Simulation summary

crystal; space group; method; result
CaHfNi₄Si₄; P4/mmm; r²SCAN; "quadrupole coupling size (Hf) 256 MHz; highest NQR line (Hf) 54.9 MHz; field gradient Vzz (Ni) 0.56 ×10²¹ V/m²; field gradient's asymmetry (Ni) 0.72; quadrupole coupling size (Ni) 2.21 MHz; highest NQR line (Ni) 1.20 MHz"
La₂MnIr₃Sb₄; P4̄m2; r²SCAN; "quadrupole coupling size (Mn) 5.23 MHz; highest NQR line (Mn) 1.57 MHz"
BaCu4SeS2; P4/mmm; r²SCAN; "quadrupole coupling size (S) 2.41 MHz; highest NQR line (S) 1.21 MHz"
SrGd₂PtO₅; P4/mbm; r²SCAN; "quadrupole coupling size (Gd) 268 MHz; highest NQR line (Gd) 138 MHz"
BiCrTiO₆; P4₂nm; r²SCAN+U; "quadrupole coupling size (Cr) 3.44 MHz; highest NQR line (Cr) 1.87 MHz; field gradient Vzz (Ti) -2.49 ×10²¹ V/m²; field gradient's asymmetry (Ti) 0.65; quadrupole coupling size (Ti) 14.9 MHz; highest NQR line (Ti) 3.05 MHz"
CsCl2F; P4/mmm; r²SCAN+rVV10; "quadrupole coupling size (Cl) 100 MHz; highest NQR line (Cl) 50.0 MHz; field gradient Vzz (F) 8.66 ×10²¹ V/m²; field gradient's asymmetry (F) 0.00"
Pt₆Cu₂In; P4₂/mnm; r²SCAN; "quadrupole coupling size (In) 126 MHz; highest NQR line (In) 21.0 MHz"
Ba₂MgGa₄Ge₃; P4̄m2; r²SCAN; "quadrupole coupling size (Mg) 5.87 MHz; highest NQR line (Mg) 1.76 MHz"
BaMgZn₂Ge₂; P3̄m1; r²SCAN; "quadrupole coupling size (Mg) 0.585 MHz; highest NQR line (Mg) 0.176 MHz; field gradient Vzz (Zn) 7.33 ×10²¹ V/m²; field gradient's asymmetry (Zn) 0.00; quadrupole coupling size (Zn) 21.6 MHz; highest NQR line (Zn) 6.49 MHz"
Zr₂Rh₅Ge; Pbam; r²SCAN; "quadrupole coupling size (Ge) 26.6 MHz; highest NQR line (Ge) 4.19 MHz"
HfZr₂IrAg₂Al₃; Amm2; r²SCAN; "quadrupole coupling size (Zr) 17.3 MHz; highest NQR line (Zr) 5.20 MHz; field gradient Vzz (Ag) -6.67 ×10²¹ V/m²; field gradient's asymmetry (Ag) 0.30"
InSb₄F₁₃; I4̄; r²SCAN; "quadrupole coupling size (Sb) 486 MHz; highest NQR line (Sb) 145 MHz"
RbCoNbS₃; P2₁/m; r²SCAN; "quadrupole coupling size (Co) 38.0 MHz; highest NQR line (Co) 7.73 MHz; field gradient Vzz (Nb) -6.44 ×10²¹ V/m²; field gradient's asymmetry (Nb) 0.34; quadrupole coupling size (Nb) 49.8 MHz; highest NQR line (Nb) 8.22 MHz"
Ti2CrRh; P4/mmm; r²SCAN; "quadrupole coupling size (Cr) 10.3 MHz; highest NQR line (Cr) 5.17 MHz; field gradient Vzz (Rh) 7.89 ×10²¹ V/m²; field gradient's asymmetry (Rh) 0.00"
Cs2LaGdS4; P-3m1; r²SCAN+rVV10; "quadrupole coupling size (La) 20.2 MHz; highest NQR line (La) 4.33 MHz; field gradient Vzz (Gd) 7.84 ×10²¹ V/m²; field gradient's asymmetry (Gd) 0.00; quadrupole coupling size (Gd) 241 MHz; highest NQR line (Gd) 120 MHz"
Hf₃RuCu₂; P4/mmm; r²SCAN; "quadrupole coupling size (Cu) 6.39 MHz; highest NQR line (Cu) 3.19 MHz"
Sr₂MnRh₂; Immm; r²SCAN; "quadrupole coupling size (Mn) 66.2 MHz; highest NQR line (Mn) 18.7 MHz; field gradient Vzz (Rh) -8.97 ×10²¹ V/m²; field gradient's asymmetry (Rh) 0.22"
KZnNpO₅; C2/c; r²SCAN; "quadrupole coupling size (Zn) 5.10 MHz; highest NQR line (Zn) 1.47 MHz; field gradient Vzz (Np) -31.6 ×10²¹ V/m²; field gradient's asymmetry (Np) 0.16"
Tl₂BeGeS₄; I4̄; r²SCAN; "quadrupole coupling size (Ge) 14.7 MHz; highest NQR line (Ge) 2.44 MHz; field gradient Vzz (S) 13.9 ×10²¹ V/m²; field gradient's asymmetry (S) 0.16; quadrupole coupling size (S) 23.4 MHz; highest NQR line (S) 11.7 MHz"
Na₄GeS₄; P4̄2₁c; r²SCAN; "quadrupole coupling size (Ge) 4.96 MHz; highest NQR line (Ge) 0.827 MHz; field gradient Vzz (S) 14.9 ×10²¹ V/m²; field gradient's asymmetry (S) 0.15; quadrupole coupling size (S) 25.1 MHz; highest NQR line (S) 12.6 MHz"
KCu2TaS4; Ama2; r²SCAN; "quadrupole coupling size (Ta) 838 MHz; highest NQR line (Ta) 179 MHz"
Pd2Pt9In; P4/mmm; r²SCAN; "quadrupole coupling size (In) 15.1 MHz; highest NQR line (In) 2.51 MHz"
CsRb₂InBi₂; Ibam; r²SCAN+rVV10; "quadrupole coupling size (Rb) 16.1 MHz; highest NQR line (Rb) 8.37 MHz; field gradient Vzz (In) -0.72 ×10²¹ V/m²; field gradient's asymmetry (In) 0.04; quadrupole coupling size (In) 13.5 MHz; highest NQR line (In) 2.25 MHz"
Sr₆N₃H₂Br; P3̄m1; r²SCAN; "quadrupole coupling size (Br) 63.5 MHz; highest NQR line (Br) 31.7 MHz"